First-principles data

formula & symmetry & system & theory & result \\
\hline
RhAlCl6 & - & Pt substituting for Rh in a sheet, 1 in 4 & r2SCAN+rVV10 & total magnetization of the cell 1 μ_B; largest atomic spin magnetic moment 0.538 μ_B \\
(001)-oriented SrMgGe₃ surface & Cmcm, #63 & 4.0 Å thick film & HSEsol & work function 3.81 eV \\